Within r2SCAN+SOC, n-type carriers in MoO₃ in R3c is found to have a Seebeck coefficient α for a doping density of 1e+18/cm³ at 300 K of -660 uV/K, a Seebeck coefficient α for a doping density of 1e+19/cm³ at 300 K of -462 uV/K, a Seebeck coefficient α for a doping density of 1e+20/cm³ at 300 K of -266 uV/K and a Seebeck coefficient α for a doping density of 1e+21/cm³ at 300 K of -105 uV/K.